HSE06 run on LuSbO4 (space group I4_1/amd) finished: calculated band gap = 4.15 eV
r2SCAN run on RhAl5Ir3 (space group Imm2), on the lattice of RhCo5Ir3 finished: calculated band gap = 0.00 eV
DD-r2SCANH run on NaAgS (space group Cmme) finished: calculated band gap = 3.88 eV
HSE06 run on HfCo5 (space group F-43m) finished: calculated band gap = 0.00 eV
GW (G0W0@r2SCAN) run on LaCuSeSO8 (space group P3m1) finished: calculated band gap = 2.36 eV
B3LYP run on Na2AgTlF6 (space group R3) finished: calculated band gap = 3.15 eV
MGGAC run on TaMnIr6 (space group P4/mmm), up-up-down spin configuration finished: calculated band gap = 0.00 eV
r2SCAN+SOC run on ZrPo (space group P63/mmc), +1% uniaxial strain along [1-100] finished: calculated band gap = 0.00 eV